Calculated properties

Q: What does optB88-vdW//r²SCAN+rVV10 give for bis(acetylacetonato)dicarbonylruthenium adsorbed on a full inhibitor layer of acetic acid (bound by AcOH + OH* → C2H3O2* + H2O; 3.4 per nm²), less one molecule per cell, on amorphous SiO2 with 4.1 OH per nm² (1.45 nm² cell) (remark: not checked against measurements; one patch of a glass that a learned potential made; the slab has a lower form)?
A: The adsorption energy of the intact molecule, negative when bound is -1.28 eV.